Computed values

Calculations on ScZr2As2 in P4/mbm with DFT (r2SCAN) yield a Drude plasma energy ħΩ_p of 1.90 eV, an rms band velocity at the Fermi level of 2.53 ×10⁵ m/s, a ρλ of 35.8 ×10⁻¹⁶ Ω m², a minimum unscreened plasma frequency of 1.38 eV, a plasma frequency along the direction where it is highest of 2.66 eV and a ρλ product along the best axis of 18.9 ×10⁻¹⁶ Ω m².
With DFT (r2SCAN), we obtain for YSc4Al2 in R-3m a lightness in the CIE L*a*b* color space of 79, a CIELAB red-green coordinate a* of -2, a b* (CIELAB color) of 2 and a chroma C* of 3.
With DFT (r2SCAN), we obtain for GdYAg2Se4 in Cmm2, No. 35 a calculated minimum direct energy gap of 1.37 eV.
Calculations on the 121Sb Mössbauer spectrum of Sr3CuSb2O9 in C2/m with DFT (r2SCAN) yield a Sb IS vs. InSb of 8.01 mm/s, a quadrupole coupling eQV_zz at the Sb site of -2.35 mm/s, a zz component of the Sb electric-field-gradient tensor in its principal axis system of 5.35 ×10²¹ V/m² and an EFG asymmetry parameter η at the Sb site of 0.69.
With DFT (r2SCAN), we obtain for Sc2Ir3Ga in P63/mmc, No. 194 an average interband ε₂ between 800 and 2500 nm of 49.
With r2SCAN+rVV10, we obtain for Cs4InSbCl12 in P4/mmm an atomic volume of 30 Å³/atom.
With r2SCAN+rVV10, we obtain for Ba2SrPd in Immm a Drude plasma energy ħΩ_p of 1.82 eV, an rms band velocity at the Fermi level of 3.55 ×10⁵ m/s, a ρλ of 56.0 ×10⁻¹⁶ Ω m², a minimum unscreened plasma frequency of 1.77 eV, a plasma frequency along the direction where it is highest of 1.85 eV and a ρλ product along the best axis of 52.9 ×10⁻¹⁶ Ω m².
With DFT (r2SCAN), we obtain for Y2FeSn6 in Cmmm, No. 65 a slope of ln(magnetic moment) vs. ln(volume) of 0.77 and a bulk modulus of 64.0 GPa.